Simulation summary

formula; space group; case; method; result
CdMg₄O₅; Immm, orthorhombic; -; WC; calculated VBM–CBM gap 2.23 eV
dhcp aluminum; -; shear strain of +2.25% between the [11̄00] and [112̄0] directions; PET-MAD-S 1.6 (machine-learned potential); "strain energy 0.829 meV per atom; τ_shear 0.778 GPa"
GeSi₇; P4̄3m, cubic; -1% uniaxial strain parallel to [111]; DFT (PBE); lowest optical phonon frequency at Γ (imaginary shown as negative) 116.7 cm⁻¹
Pd₄S₅F₃; Imm2, orthorhombic; 3 GPa; DFT (PBE); average volume per atom 16.5 Å^3/atom